Sc3InAl2N6 (P-3m1, trigonal)
functional: vdW-DF2
mean electron mass: 0.55 m_e

NaAu3TiS4 (P-43m)
functional: DFT-PBEsol
remark: doubtful: the gap is so narrow that the bands may be inverted
mean electron mass: 0.19 m_e

Ga4BAs3Sb2 (Cm, monoclinic)
functional: DFT (r2SCAN)
mean electron mass: 0.21 m_e

Sc2YN3 (Cmcm, orthorhombic)
functional: HISS+SOC
mean electron mass: 0.28 m_e

Lu3Cu2AgO6 (C2/m, monoclinic)
functional: DFT (r2SCAN)
mean electron mass: 0.63 m_e

Ca2MgTe3 (P-3m1, trigonal)
functional: WC
mean electron mass: 0.39 m_e

InAl2Te3 (C2/m)
functional: r2SCAN+D3(BJ)
mean electron mass: 0.41 m_e

LuSb2O4Cl (P4/mmm)
functional: SCAN+rVV10
mean electron mass: 0.27 m_e

LuScGe2O7 (C2, monoclinic)
functional: DFT-PBEsol
mean electron mass: 0.45 m_e

YAgGe2S4 (P2/m, monoclinic)
functional: DFT-PBEsol
remark: doubtful: the gap is so narrow that the bands may be inverted
mean electron mass: 0.60 m_e

Mg4S2SeTe (Cm)
functional: hybrid DFT (HSE06)
mean electron mass: 0.29 m_e

Cd5SeTe4 (R3m, rhombohedral)
functional: DFT-PBEsol
mean electron mass: 0.05 m_e

HfZr2SnC4 (P3m1, trigonal)
functional: DFT (r2SCAN)
mean electron mass: 0.55 m_e

KInF2Cl2 (P4/mmm, tetragonal)
functional: DFT-PBEsol
mean electron mass: 0.37 m_e

ZrGeS3Se (Cmc2_1, orthorhombic)
functional: DFT (LDA)
mean electron mass: 0.49 m_e

Ag2ScBSe4 (I-4, tetragonal)
functional: DFT (r2SCAN)
mean electron mass: 1.12 m_e

YAgSe2 (C2/m)
functional: WC
mean electron mass: 0.19 m_e

Pb2HgSe2Te (P-3m1, trigonal)
functional: r2SCAN-L
remark: doubtful: the gap is so narrow that the bands may be inverted
mean electron mass: 0.19 m_e

K2InCoO4 (Cm, monoclinic)
functional: r2SCAN+rVV10
remark: doubtful
mean electron mass: 7.14 m_e

Ag2Cd2I3Cl3 (Cm, monoclinic)
functional: DFT (r2SCAN)
mean electron mass: 0.30 m_e

La2Te3 (R-3c)
functional: hybrid DFT (HSE06)
mean electron mass: 0.78 m_e

RbNaTeBr4Cl2 (C2, monoclinic)
functional: DFT (LDA)
mean electron mass: 0.90 m_e

K2TeCl4I2 (I4/m)
functional: DFT (r2SCAN)
mean electron mass: 0.72 m_e

KRbTe (F-43m)
functional: DFT (r2SCAN)
mean electron mass: 0.32 m_e